cubic ZrPd2Ga in Fm-3m, #225; PBEsol+DMFT; largest long-lived d-shell local moment in the paramagnetic state: 0.000 μB; largest instantaneous d-shell magnetic moment: 0.789 μB; quasi-particle mass in units of the bare band mass: 1.018
C15 YNi2; PBEsol+DMFT; largest long-lived d-shell local moment in the paramagnetic state: 0.049 μB; largest instantaneous d-shell magnetic moment: 1.021 μB; quasi-particle mass in units of the bare band mass: 1.235
SrScNi2Ga2 in P-3m1; PBEsol+DMFT; largest long-lived d-shell local moment in the paramagnetic state: 0.077 μB; largest instantaneous d-shell magnetic moment: 1.003 μB; quasi-particle mass in units of the bare band mass: 1.138
Nb6AlGa in Pm-3; PBEsol+DMFT; largest long-lived d-shell local moment in the paramagnetic state: 0.161 μB; largest instantaneous d-shell magnetic moment: 1.738 μB; quasi-particle mass in units of the bare band mass: 1.133
rhombohedral HfNb3O8 in R-3m, #166, ε_biax = +2% in the (0001) plane, all other strains zero; PBEsol+DMFT; largest long-lived d-shell local moment in the paramagnetic state: 0.811 μB; largest instantaneous d-shell magnetic moment: 1.522 μB; quasi-particle mass in units of the bare band mass: 2.445
Pd4In in Imma; PBEsol+DMFT; largest long-lived d-shell local moment in the paramagnetic state: 0.046 μB; largest instantaneous d-shell magnetic moment: 0.701 μB; quasi-particle mass in units of the bare band mass: 1.081
monoclinic Sc4Mn2Fe2Si3Ge in Pm, #6, biaxial ε∥ = -3%, (010) plane; PBEsol+DMFT; largest long-lived d-shell local moment in the paramagnetic state: 2.549 μB; largest instantaneous d-shell magnetic moment: 2.994 μB
trigonal IrRu4Ag in P3m1, #156; PBEsol+DMFT; largest long-lived d-shell local moment in the paramagnetic state: 0.153 μB; largest instantaneous d-shell magnetic moment: 1.592 μB; quasi-particle mass in units of the bare band mass: 1.144
cubic InNi7O12 in Im-3, #204; PBEsol+DMFT; largest long-lived d-shell local moment in the paramagnetic state: 1.117 μB; largest instantaneous d-shell magnetic moment: 1.436 μB
monoclinic CoPd4In3 in P2/m, #10; PBEsol+DMFT; largest long-lived d-shell local moment in the paramagnetic state: 1.463 μB; largest instantaneous d-shell magnetic moment: 1.764 μB; quasi-particle mass in units of the bare band mass: 4.449
tetragonal MnFe5In4 in P4/mmm, #123; PBEsol+DMFT; largest long-lived d-shell local moment in the paramagnetic state: 2.570 μB; largest instantaneous d-shell magnetic moment: 3.006 μB
monoclinic C2CuN2Se2 in C2/m, #12, at a pressure of 0.5 GPa; PBEsol+DMFT; largest long-lived d-shell local moment in the paramagnetic state: 0.048 μB; largest instantaneous d-shell magnetic moment: 0.419 μB; quasi-particle mass in units of the bare band mass: 1.019
Fe5Co3B8 in Cm; PBEsol+DMFT; largest long-lived d-shell local moment in the paramagnetic state: 1.069 μB; largest instantaneous d-shell magnetic moment: 1.927 μB; quasi-particle mass in units of the bare band mass: 2.189
tetragonal Ti3Pt12Cu in P4/mmm, #123; PBEsol+DMFT; largest long-lived d-shell local moment in the paramagnetic state: 0.045 μB; largest instantaneous d-shell magnetic moment: 1.559 μB; quasi-particle mass in units of the bare band mass: 1.015
monoclinic lithium ruthenate in C2/c, #15, ordered, space group C2, 56% unlike pairs; PBEsol+DMFT; largest long-lived d-shell local moment in the paramagnetic state: 1.229 μB; largest instantaneous d-shell magnetic moment: 1.875 μB; quasi-particle mass in units of the bare band mass: 2.567
LaRuGa3 in I4mm; PBEsol+DMFT; largest long-lived d-shell local moment in the paramagnetic state: 0.118 μB; largest instantaneous d-shell magnetic moment: 1.467 μB; quasi-particle mass in units of the bare band mass: 1.087
Ba2CaCu2Tl2O8 in I4/mmm; PBEsol+DMFT; largest long-lived d-shell local moment in the paramagnetic state: 0.128 μB; largest instantaneous d-shell magnetic moment: 0.725 μB; quasi-particle mass in units of the bare band mass: 1.425
trigonal CoAg2CuIn2 in P3m1, #156; PBEsol+DMFT; largest long-lived d-shell local moment in the paramagnetic state: 1.264 μB; largest instantaneous d-shell magnetic moment: 1.683 μB; quasi-particle mass in units of the bare band mass: 3.582
monoclinic CoNi2Cu3Al6 in Pm, #6; PBEsol+DMFT; largest long-lived d-shell local moment in the paramagnetic state: 0.246 μB; largest instantaneous d-shell magnetic moment: 1.331 μB; quasi-particle mass in units of the bare band mass: 1.232
hexagonal ScTiPd in P-62m, #189; PBEsol+DMFT; largest long-lived d-shell local moment in the paramagnetic state: 0.293 μB; largest instantaneous d-shell magnetic moment: 1.706 μB; quasi-particle mass in units of the bare band mass: 1.183
tetragonal V2FeCo in P4/mmm, #123; PBEsol+DMFT; largest long-lived d-shell local moment in the paramagnetic state: 0.763 μB; largest instantaneous d-shell magnetic moment: 1.909 μB; quasi-particle mass in units of the bare band mass: 1.975
orthorhombic ordered Hf1.5Ti0.5Fe in Amm2, #38, same cell size and shape as Hf3TiRu2; PBEsol+DMFT; largest long-lived d-shell local moment in the paramagnetic state: 0.555 μB; largest instantaneous d-shell magnetic moment: 1.747 μB; quasi-particle mass in units of the bare band mass: 1.441
orthorhombic Mg2CoCuN2 in Pmmm, #47; PBEsol+DMFT; largest long-lived d-shell local moment in the paramagnetic state: 1.638 μB; largest instantaneous d-shell magnetic moment: 1.917 μB
hexagonal YNi2Ga in P63/mmc, #194; PBEsol+DMFT; largest long-lived d-shell local moment in the paramagnetic state: 0.050 μB; largest instantaneous d-shell magnetic moment: 0.990 μB; quasi-particle mass in units of the bare band mass: 1.170
hexagonal SrMn2Al9 in P6/mmm, #191; PBEsol+DMFT; largest long-lived d-shell local moment in the paramagnetic state: 1.081 μB; largest instantaneous d-shell magnetic moment: 2.088 μB; quasi-particle mass in units of the bare band mass: 2.136
HfZrCo2Pt2Zn2 in P-4m2; PBEsol+DMFT; largest long-lived d-shell local moment in the paramagnetic state: 0.716 μB; largest instantaneous d-shell magnetic moment: 1.513 μB; quasi-particle mass in units of the bare band mass: 2.152
LuNiIn2 in Cmcm; PBEsol+DMFT; largest long-lived d-shell local moment in the paramagnetic state: 0.031 μB; largest instantaneous d-shell magnetic moment: 0.980 μB; quasi-particle mass in units of the bare band mass: 1.080
trigonal ordered TiS1.5Te0.5 in P3m1, #156, at a pressure of 4 GPa; PBEsol+DMFT; largest long-lived d-shell local moment in the paramagnetic state: 0.095 μB; largest instantaneous d-shell magnetic moment: 1.530 μB; quasi-particle mass in units of the bare band mass: 1.063
cubic NaBaCoH6 in F-43m, #216, sheared by +2.25% between the [110] and [001] axes; PBEsol+DMFT; largest long-lived d-shell local moment in the paramagnetic state: 0.000 μB; largest instantaneous d-shell magnetic moment: 1.187 μB
orthorhombic ordered Ni2Si0.5Ge0.5 in Pmn21, #31; PBEsol+DMFT; largest long-lived d-shell local moment in the paramagnetic state: 0.039 μB; largest instantaneous d-shell magnetic moment: 0.975 μB; quasi-particle mass in units of the bare band mass: 1.249
monoclinic YCoF5 in C2/c, #15; PBEsol+DMFT; largest long-lived d-shell local moment in the paramagnetic state: 2.927 μB; largest instantaneous d-shell magnetic moment: 2.940 μB
tetragonal Cu2CrS4 in I-42m, #121; PBEsol+DMFT; largest long-lived d-shell local moment in the paramagnetic state: 0.000 μB; largest instantaneous d-shell magnetic moment: 1.820 μB